When a N-for-O substitution in HfO2 (hafnium oxide) [Pca2_1, #29] (on the O site with 4 Hf neighbours at a mean 2.18 Å, net spin 1 μB at charge 0 and 0 μB at charge -1, in a metastable form at charge 0) is calculated with HISS (remark: such barriers missed their lab check, and real ones can be far lower), the classical barrier for electron capture at charge state 0 (configuration-coordinate diagram) is 2.06 eV, the electron capture barrier from Marcus theory (initial charge state 0) is 2.13 eV and the ΔEb for h⁺ capture (Marcus), initial charge state -1 is 0.14 eV.

When an Ag-for-Ti substitution in antiferrodistortive TiSrO3 (net spin 1 μB at charge -2 and 0 μB at charge -3) is calculated with r2SCAN meta-GGA (remark: depends on the cell's size; may include a distortion of the host itself; such barriers missed their lab check, and real ones can be far lower), the classical barrier for electron capture at charge state -2 (configuration-coordinate diagram) is 0.01 eV, the electron capture barrier from Marcus theory (initial charge state -2) is 0.01 eV and the ΔEb for h⁺ capture (Marcus), initial charge state -3 is 0.19 eV.

We ran r2SCAN meta-GGA on a Fe-for-Ti substitution in anatase TiO2 [I4_1/amd, #141] (net spin 4 μB at charge +2 and 3 μB at charge +1) (remark: the same atoms are lower as another defect; the spin is unsure; such barriers missed their lab check, and real ones can be far lower) and found that its classical barrier for electron capture at charge state +2 (configuration-coordinate diagram) is 0.56 eV.

When As at a substitutional site complexed with As at a substitutional site in diamond cubic Si (net spin 1 μB at charge +1 and 0 μB at charge 0) is calculated with HISS (remark: it has rearranged away from the named sites; the pair isn't bound at some charges; one vibration describes it poorly; such barriers missed their lab check, and real ones can be far lower), the classical activation energy for hole capture at charge 0, from the CC diagram is 0.07 eV.

We ran HISS on a Sb-for-N substitution in wurtzite AlN [P6_3mc, #186] (net spin 1 μB at charge +5 and 0 μB at charge +4, in a metastable form at charge +4) (remark: one charge is never the lowest (negative U); the spin is unsure; an unsure charge correction; one vibration describes it poorly; such barriers missed their lab check, and real ones can be far lower) and found that its classical activation energy for hole capture at charge +4, from the CC diagram is 0.01 eV and its ΔEb for h⁺ capture (Marcus), initial charge state +4 is 0.00 eV.

When a Co-for-Si substitution in 3C-SiC [F-43m, #216] (net spin 4 μB at charge -1 and 3 μB at charge -2) is calculated with HSE06 hybrid DFT (remark: the spin is unsure; such barriers missed their lab check, and real ones can be far lower), the classical barrier for electron capture at charge state -1 (configuration-coordinate diagram) is 0.00 eV and the electron capture barrier from Marcus theory (initial charge state -1) is 0.00 eV.

When an interstitial O atom complexed with an interstitial O atom in beta-Si3N4 [P6_3/m, #176] (net spin 0 μB at charge 0 and 1 μB at charge -1, in a metastable form at charge 0) is calculated with HISS (remark: from an extrapolated curve; such barriers missed their lab check, and real ones can be far lower), the classical activation energy for hole capture at charge -1, from the CC diagram is 0.11 eV.

We ran r2SCAN meta-GGA on an Ag-for-Hf substitution in HfZrO4 (hafnium zirconium oxide) [Pc, #7] (net spin 1 μB at charge 0 and 0 μB at charge -1) (remark: the host also self-traps holes; such barriers missed their lab check, and real ones can be far lower) and found that its classical activation energy for hole capture at charge -1, from the CC diagram is 0.00 eV and its ΔEb for h⁺ capture (Marcus), initial charge state -1 is 0.01 eV.

When a Sc-for-Sn substitution in rutile SnO2 (net spin 1 μB at charge 0 and 0 μB at charge -1) is calculated with HSE06 hybrid DFT (remark: the carrier changes its orbital on the way; such barriers missed their lab check, and real ones can be far lower), the classical barrier for electron capture at charge state 0 (configuration-coordinate diagram) is 0.18 eV.

We ran r2SCAN meta-GGA on a Pb-for-Zn substitution in zincite (ZnO) (net spin 0 μB at charge +2 and 1 μB at charge +1) (remark: from an extrapolated curve; such barriers missed their lab check, and real ones can be far lower) and found that its classical barrier for electron capture at charge state +2 (configuration-coordinate diagram) is 0.08 eV.

When Zr on Cd's site in zinc-blende CdTe [F-43m] (net spin 0 μB at charge +2 and 1 μB at charge +1) is calculated with DD-r2SCAN (remark: from an extrapolated curve; such barriers missed their lab check, and real ones can be far lower), the classical barrier for electron capture at charge state +2 (configuration-coordinate diagram) is 0.34 eV.

When an As-for-O substitution in α-Al2O3 (net spin 1 μB at charge +2 and 0 μB at charge +1) is calculated with r2SCAN meta-GGA (remark: one charge is never the lowest (negative U); such barriers missed their lab check, and real ones can be far lower), the classical barrier for electron capture at charge state +2 (configuration-coordinate diagram) is 2.09 eV, the electron capture barrier from Marcus theory (initial charge state +2) is 2.28 eV, the classical activation energy for hole capture at charge +1, from the CC diagram is 0.25 eV and the ΔEb for h⁺ capture (Marcus), initial charge state +1 is 0.16 eV.

When a Si-for-Ga substitution complexed with a missing In atom in InGaZnO4 (indium gallium zinc oxide) [P2/m, #10] (with its cations ordered, on the In site with 6 O neighbours at a mean 2.19 Å, net spin 2 μB at charge +2 and 1 μB at charge +1) is calculated with HISS (remark: the same atoms are lower as another defect; such barriers missed their lab check, and real ones can be far lower), the classical barrier for electron capture at charge state +2 (configuration-coordinate diagram) is 0.44 eV, the electron capture barrier from Marcus theory (initial charge state +2) is 0.48 eV, the classical activation energy for hole capture at charge +1, from the CC diagram is 0.01 eV and the ΔEb for h⁺ capture (Marcus), initial charge state +1 is 0.01 eV.

We ran r2SCAN meta-GGA on a Br-for-O substitution in bixbyite In2O3 [Ia-3, #206] (net spin 1 μB at charge +2 and 0 μB at charge +1) (remark: one charge would lose its carrier to a band; such barriers missed their lab check, and real ones can be far lower) and found that its classical barrier for electron capture at charge state +2 (configuration-coordinate diagram) is 0.17 eV.

When Al on Ga's site next to a vacancy of O in beta-Ga2O3 [C2/m] (on the O site with 3 Ga neighbours at a mean 1.91 Å and the Ga site with 6 O neighbours at a mean 2.00 Å, net spin 1 μB at charge +1 and 0 μB at charge 0, in a metastable form at charge 0) is calculated with DD-r2SCAN (remark: one charge is never the lowest (negative U); the pair isn't bound at some charges; one vibration describes it poorly; the host also self-traps holes; such barriers missed their lab check, and real ones can be far lower), the classical activation energy for hole capture at charge 0, from the CC diagram is 0.61 eV and the ΔEb for h⁺ capture (Marcus), initial charge state 0 is 0.55 eV.

When a Cu-for-Ga substitution in zinc-blende GaAs [F-43m, #216] (net spin 1 μB at charge -1 and 0 μB at charge -2) is calculated with DD-r2SCAN (remark: such barriers missed their lab check, and real ones can be far lower), the classical barrier for electron capture at charge state -1 (configuration-coordinate diagram) is 1.04 eV, the electron capture barrier from Marcus theory (initial charge state -1) is 1.28 eV and the ΔEb for h⁺ capture (Marcus), initial charge state -2 is 0.68 eV.